When ordered W0.5Mo0.5 [R3, no. 146] ((10-10) plane strained biaxially by -3.6%) is calculated with LAK, the density of states within about 0.2 eV of the Fermi energy is 0.424 states/eV per atom.
We ran DFT (PBEsol) on FeB-type TiSi [Pnma, no. 62] (+1.5% uniaxial deformation along [100]) and found that its density of states within about 0.2 eV of the Fermi energy is 0.308 states/eV per atom, its E(ε) − E(0) is 1.680 meV atom⁻¹ and its uniaxial stress σ (positive in tension) is 2.543 GPa.